Simulation summary

LAK on r²SCAN geometries gives a Zn atom (bonded to 4 O at 1.92 to 2.07 Å) in amorphous In-Ga-Zn oxide (In:Ga:Zn = 1:1:4) (defect-free, quenched sample 4) (remark: such values missed their lab check; a learned potential made the glass; the sign means little, as η is near 1) a QCC C_Q for Zn-67 of -20.2 MHz. transition-state theory on ωB97M-V//r²SCAN+rVV10 with a CCSD(T) cluster correction gives the etch step (*O)Si(CH3)3 + HBr(g) → (*O)SiBr(CH3)2 + CH4(g) (HBr replacing CH3) on α-cristobalite SiO2(101) with surface densities of 2.4 × 10^14 cm⁻² OSiMe3 and 2.4 × 10^14 cm⁻² OH (1.63 nm² supercell) (remark: r2SCAN+rVV10 missed its lab check on barriers) a log10 of the rate per vacant site in s⁻¹ for barrier crossing from the gas phase, 1 Torr and 25 °C of -19.8, a log10 of the rate per vacant site in s⁻¹ for barrier crossing from the gas phase, 1 Torr and 250 °C of -10.3, a log10 of the rate per vacant site in s⁻¹ for barrier crossing from the gas phase, 1 Torr and 600 °C of -5.1, a log10 of the kinetic constant in s⁻¹ for the adsorbed molecule passing over the barrier at 25 °C of -15.1, a log10 of the kinetic constant in s⁻¹ for the adsorbed molecule passing over the barrier at 250 °C of -3.2 and a log10 of the kinetic constant in s⁻¹ for the adsorbed molecule passing over the barrier at 600 °C of 3.0.